Compound & Space group & Method & Remark & Result & measured \\
\hline
AlBN2 & Pm & r2SCAN+rVV10 & - & theoretical minimum direct energy gap 3.564 eV & - \\
ilmenite-type magnesium metastannate & #148 & DFT-PBEsol & - & bulk modulus K 152 GPa & - \\
rhombohedral Al4AsGa3P6 & #160 & PET-MAD-S 1.6 (machine-learned potential) & - & Voigt–Reuss–Hill shear modulus 46.65 GPa; Hill Young's modulus EH 116.6 GPa; elastic constant C11 148.7 GPa; elastic constant C12 46.55 GPa; elastic constant C13 36.82 GPa; elastic constant C33 159.6 GPa & - \\
tetragonal ClO4Sb2Sc & #123 & DFT-HSE06 & - & theoretical minimum direct energy gap 2.466 eV & - \\
cubic FeMnZn2 & #225 & DFT-HSE06 & - & theoretical electronic band gap 0.00 eV & - \\
tetragonal CoScZnZr & #99 & DFT-HSE06 & - & lowest optical phonon frequency at Γ (imaginary shown as negative) 142.9 1/cm & - \\
AlB2-type manganese diboride & - & DFT-r2SCAN & - & a 3.005 angstrom; c-axis lattice parameter 3.020 angstrom; calculated density 5.381 g cm⁻³; average nearest-neighbour interatomic distance 1.923 angstrom; distance from manganese to the closest atom in its first coordination shell 2.300 angstrom; longest Mn bond length in the first coordination shell 2.300 angstrom & a = 3.007, c = 3.037 Å (AlB2 type), density = 5.3 g/cm³ (hexagonal, 298 K) \\
monoclinic Ca2Mg4S5Te & #12 & DFT-PBEsol & doubtful & electron effective mass 0.45 mₑ & - \\